Simulation summary

Within LDA on r²SCAN+rVV10 geometries, a shorted capacitor of wurtzite AlN (0001) between RhAl(110) electrodes (8 cation planes thick, CsCl-type RhAl strained to fit the film, abrupt single-domain model, polarized from bottom to top, with one N moved from the film's outermost layer into the electrode at the top interface, one per 83 Å², neutral cell) (remark: not checked against measurements; the electrode is strained by up to 6.4%) is found to have a total-energy change for uptake of that nitrogen atom by the electrode of 3.91 eV.

a short-circuited RuAl(110)/wurtzite AlN(0001)/RuAl(110) capacitor (8 cation planes thick, CsCl-type RuAl strained to fit the film, abrupt single-domain model, polarized from bottom to top, with one N moved from the film's outermost layer into the electrode at the bottom interface, one per 83 Å², neutral cell) was studied in r²SCAN+rVV10 (remark: not checked against measurements; the electrode is strained by up to 6.2%), where its total-energy change for uptake of that nitrogen atom by the electrode equals 2.40 eV, its number of electrons accepted from the defect by the atoms of the bottom electrode itself, from Bader charge analysis equals 0.14, its electrons transferred from defect to top-electrode atoms (Bader) equals -0.17, its Bader partial charge of the migrated N equals -1.57 e and its insertion depth of the moved N relative to the first metal plane of the electrode equals 1.90 Å.

a shorted capacitor of wurtzite Al0.67Sc0.33N (0001) between Ru(0001) electrodes (8 cation planes thick, ordered alloy with zigzag chains of the rarer cation, hcp Ru strained to fit the film, abrupt single-domain model, polarized from bottom to top, with one N moved from the film's outermost layer into the electrode at the top interface, one per 83 Å², neutral cell) was studied in PBEsol with a finer k-mesh on r²SCAN+rVV10 geometries (remark: not checked against measurements), where its total-energy change for uptake of that nitrogen atom by the electrode equals 2.73 eV.